Calculated properties

| compound | space group | system | method | result |
|---|---|---|---|---|
| BiSb | R3m | (11-20) surface, 6.7 Å film | PBE | calculated bandgap 0.19 eV |
| PbGeBr2I2 | P2/m | sheet, 2 layers | rVV10 | E$_{vac}$ − E$_{CBM}$ 4.46 eV |
| Al5P2As2Sb | Imm2 | (010) surface, 6.0 Å film | r²SCAN | E$_{surf}$ 0.90 J m-2 |
| AlIn3As4 | P-43m | Cd substituting for Al, 1 in 4 | PBEsol | calculated E$_{gap}$ (HOMO-LUMO) 0.000 eV |